[one-shot HSE06 on r²SCAN+rVV10 orbitals and geometries] isolated slab with 6 metal-atom layers built from bulk ferroelectric Pca21 HfO2 in the (001) orientation, polar axis c, 1×2 cell, with 2 × (OH⁻ added on the positive face and H⁺ added on the negative face), doped with 2 N for O and 1 O vacancy per 52 Å² cell, dopants in the middle layers (remark: not checked against measurements; the doped film is only metastable; includes a rearrangement of a face): dissolution energy of N from NH3 with formation of H2O = 2.782 eV per N
[r²SCAN on r²SCAN+rVV10 geometries] a free-standing (101) film of 6 cation layers cut from tetragonal (P42/nmc) Hf0.5Zr0.5O2, indexed on a 3.6 × 3.6 × 5.2 Å cell, Hf and Zr in alternate planes, with 2 H2O taken up on each face, doped with 2 N for O and 1 O vacancy per 45 Å² cell, dopants in the middle layers (remark: not checked against measurements): dissolution energy of N from NH3 with formation of H2O = 2.697 eV per N
[r²SCAN on r²SCAN+rVV10 geometries] free-standing (101)-oriented anatase TiO2 film (I41/amd, 6 cation layers thick), 2×1 cell, bare, doped with 2 N for O and 1 O vacancy per 39 Å² cell, dopants in the outermost cation layer (remark: not checked against measurements): dissolution energy of N from NH3 with formation of H2O = 2.531 eV per N, change in the vacuum level difference across the slab relative to the undoped slab (surface closer to the dopants minus surface farther away) = -0.82 eV
[r²SCAN on r²SCAN+rVV10 geometries] isolated slab of 6 cation layers cleaved from bulk rutile GeO2 (P42/mnm) along the (110) plane, 2×1 cell, bare, doped with 2 N for O and 1 O vacancy per 36 Å² cell, dopants in the middle layers (remark: not checked against measurements): dissolution energy of N from NH3 with formation of H2O = 2.562 eV per N, abs. change in face-to-face E_vac offset (doped vs. undoped) = 0.01 eV